Calculated properties

1. Sc4AsPSe2 (P2/m): DFT (r2SCAN) bulk modulus K 90 GPa
2. CdAsP (I2_12_12_1, No. 24): DFT (r2SCAN) bulk modulus K 48 GPa
3. PrCo2As2 (I4/mmm, No. 139): DFT (r2SCAN) bulk modulus K 109 GPa
4. Mg14MnBi (P-6m2, No. 187): DFT (r2SCAN) bulk modulus K 41 GPa
5. SrZnAs2 (I4/mmm, No. 139): DFT (r2SCAN) bulk modulus K 55 GPa
6. Cu2MgSnSe4 (P-42m, No. 111): DFT (r2SCAN) bulk modulus K 59 GPa
7. MnNbSe4 (C2/m, No. 12): r2SCAN+rVV10 bulk modulus K 36 GPa
8. MgPdAgSn (F-43m, No. 216): DFT (r2SCAN) bulk modulus K 99 GPa